When the etch step (*CH2)2(*O)SiF + HF(g) + NH3(g) → (*CH2)2SiF2 + *OH + NH3(g) (HF breaking the Si-O back bond, with NH3 as the proton's relay; CH2 in place of two of the site's O neighbours) on α-cristobalite SiO2(101) with 4.9 single silanols per nm² (1.63 nm² cell) is calculated with RPBE//r2SCAN+rVV10 (remark: not checked against measurements; a better way to the gas may need less), the E_des of the gaseous product is -0.14 eV.
When the reaction O-H* + HfCl4 → O-HfCl3* + HCl (first ligand exchange) on chlorinated α-Al2O3(0001) bearing 5.1 nm⁻² terminal Cl and 5.1 nm⁻² bridging OH (lateral cell size 1.37 nm²) is calculated with rev-vdW-DF2//r2SCAN+rVV10 (remark: not checked against measurements; includes a rearrangement after desorption), the energy of desorption of the volatile reaction product is -0.27 eV.
We ran RPBE//r2SCAN+rVV10 on the etch step *Si + *NH2 + HBr(g) → *Si-Br + NH3(g) (HBr turning NH2 into NH3; once the site has reacted with 2 HBr) on clean β-Si3N4(0001) surface (1.50 nm² slab model) (remark: not checked against measurements; a ligand bridges two atoms, which the equation doesn't show; includes a rearrangement after desorption; the surface is metastable, as it has a lower form) and found that its E_des of the gaseous product is 1.19 eV.